## the reaction RuCp2* → Ru(cyclo[CCHCHCHCH])(Cp)* + H* on Ru(10-15) precovered with 8.9 O per nm², 1.69 nm² cell
harmonic transition-state theory on rev-vdW-DF2 results
remark: this method missed its lab check on clean surfaces' barriers; the layer rearranges into a higher form than its reference, and a lower one may exist; an adsorbate's ring lies on the surface, and has nearly left its metal; the layer has a lower arrangement that the search missed; the search may have missed a lower arrangement of the layer; may be too fast, as any rise to the separated fragments isn't counted
log10(k_f/s⁻¹) at 200 °C: 6.4
log10(k_f/s⁻¹) at 300 °C: 7.8
log10(k_f/s⁻¹) at 400 °C: 8.7

## H-transfer step AlH₃(N(CH₃)₃)* → AlH₂(N(CH₃)₃)* + H* on Ir(111) carrying 6.8 preadsorbed Cl per nm², A = 1.03 nm²
harmonic transition-state theory on optB88-vdW//rev-vdW-DF2 results
remark: the same calculation in rev-vdW-DF2 missed its lab check on clean surfaces' barriers; an adsorbed state may be short-lived; it may split as it lands; the saddle has no imaginary mode on a rigid slab; may be too fast, as any rise to the separated fragments isn't counted
log10(k_f/s⁻¹) at 200 °C: 10.8
log10(k_f/s⁻¹) at 300 °C: 11.1
log10(k_f/s⁻¹) at 400 °C: 11.3